Calculated properties

monoclinic HfO2 in P21/c, (In_Hf + V_O) complex, charge -1, on the O site with 3 Hf at 2.04 to 2.14 Å by r2SCAN meta-GGA -> 2-atom average of the Hf net atomic charge (Bader) at 4.0 Å from the defect center 2.64 e, Bader partial charge q on one hafnium atom lying 4.1 Å from the defect center 2.64 e, Bader partial charge q on one hafnium atom lying 4.7 Å from the defect center 2.66 e